Computed values

Crystal	Symmetry	Method	Result
monoclinic C2H2BrN3Zn	P21/c	r²SCAN+rVV10	per-atom electron population of the occupied H(1s) states 0.7; mean energy of the filled hydrogen 1s states measured from the valence band edge -6.67 eV; per-atom electron population of the occupied Br(4p) states 5.7; mean energy of the filled bromine 4p states measured from the valence band edge -0.51 eV
orthorhombic La4Cu3In	Pmm2	DFT-r2SCAN	per-atom electron population of the occupied La(5d) states 2.3; mean energy of the filled lanthanum 5d states measured from the Fermi level -1.48 eV; per-atom electron population of the occupied La(4f) states 0.1; mean energy of the filled lanthanum 4f states measured from the Fermi level -1.36 eV; per-atom electron population of the occupied Cu(3d) states 9.7; mean energy of the filled copper 3d states measured from the Fermi level -3.18 eV
hexagonal Hf4C2AsTe	P-6m2	DFT-r2SCAN	per-atom electron population of the occupied Hf(5d) states 3.0; per-atom electron population of the occupied C(2p) states 3.4; mean energy of the filled carbon 2p states measured from the Fermi level -3.49 eV; per-atom electron population of the occupied As(4s) states 1.5; mean energy of the filled arsenic 4s states measured from the Fermi level -11.08 eV; per-atom electron population of the occupied As(4p) states 3.8
orthorhombic CuMgScSe3	Cmcm	DFT-r2SCAN	per-atom electron population of the occupied Cu(3d) states 9.7; mean energy of the filled copper 3d states measured from the valence band edge -2.50 eV; per-atom electron population of the occupied Sc(3d) states 1.7; per-atom electron population of the occupied Se(4p) states 5.0; mean energy of the filled selenium 4p states measured from the valence band edge -3.40 eV
monoclinic Pt3Ga5Si	C2/c	DFT-r2SCAN	per-atom electron population of the occupied Pt(5d) states 8.9; mean energy of the filled platinum 5d states measured from the Fermi level -4.25 eV; per-atom electron population of the occupied Ga(4s) states 1.1; mean energy of the filled gallium 4s states measured from the Fermi level -6.98 eV; per-atom electron population of the occupied Ga(4p) states 2.0; mean energy of the filled gallium 4p states measured from the Fermi level -4.17 eV
tetragonal Ca3Hg2In	P4/mmm	DFT-r2SCAN	per-atom electron population of the occupied Hg(5d) states 10; mean energy of the filled mercury 5d states measured from the Fermi level -7.57 eV; per-atom electron population of the occupied In(5s) states 1.6; mean energy of the filled indium 5s states measured from the Fermi level -5.18 eV; per-atom electron population of the occupied In(5p) states 3.0; mean energy of the filled indium 5p states measured from the Fermi level -1.45 eV
monoclinic PtIrSe4	P2/m	r²SCAN+rVV10	per-atom electron population of the occupied Pt(5d) states 8.5; mean energy of the filled platinum 5d states measured from the Fermi level -3.94 eV; per-atom electron population of the occupied Ir(5d) states 7.7; mean energy of the filled iridium 5d states measured from the Fermi level -2.75 eV; per-atom electron population of the occupied Se(4p) states 4.2; mean energy of the filled selenium 4p states measured from the Fermi level -3.66 eV
orthorhombic Li4Sr2PbSn	Pmm2	DFT-r2SCAN	per-atom electron population of the occupied Pb(6s) states 1.7; mean energy of the filled lead 6s states measured from the Fermi level -8.37 eV; per-atom electron population of the occupied Pb(6p) states 4.4; mean energy of the filled lead 6p states measured from the Fermi level -1.42 eV; per-atom electron population of the occupied Sn(5s) states 1.6; mean energy of the filled tin 5s states measured from the Fermi level -6.99 eV
monoclinic NaFe2Cl8	C2/m	r²SCAN+U+rVV10	per-atom electron population of the occupied Fe(3d) states 5.8; mean energy of the filled iron 3d states measured from the valence band edge -5.21 eV; per-atom electron population of the occupied Cl(3p) states 5.5; mean energy of the filled chlorine 3p states measured from the valence band edge -1.51 eV
Cs2MnP2Se6	P21/c	r²SCAN+rVV10	per-atom electron population of the occupied Cs(5p) states 6.0; mean energy of the filled cesium 5p states measured from the valence band edge -8.20 eV; per-atom electron population of the occupied Mn(3d) states 5.3; mean energy of the filled manganese 3d states measured from the valence band edge -2.80 eV; per-atom electron population of the occupied P(3p) states 3.0; per-atom electron population of the occupied Se(4p) states 4.7
monoclinic C12H8CoN4	C2/c	r²SCAN+rVV10	per-atom electron population of the occupied Co(3d) states 7.3; mean energy of the filled cobalt 3d states measured from the valence band edge -2.15 eV; per-atom electron population of the occupied C(2p) states 2.8; mean energy of the filled carbon 2p states measured from the valence band edge -5.30 eV; per-atom electron population of the occupied N(2p) states 3.5; mean energy of the filled nitrogen 2p states measured from the valence band edge -5.06 eV
monoclinic (H3O)2SnF6·2H2O	P21/c	r²SCAN+rVV10	per-atom electron population of the occupied Sn(5s) states 0.5; mean energy of the filled tin 5s states measured from the valence band edge -5.59 eV; per-atom electron population of the occupied Sn(5p) states 0.7; mean energy of the filled tin 5p states measured from the valence band edge -3.25 eV; per-atom electron population of the occupied O(2p) states 5.0; mean energy of the filled oxygen 2p states measured from the valence band edge -3.23 eV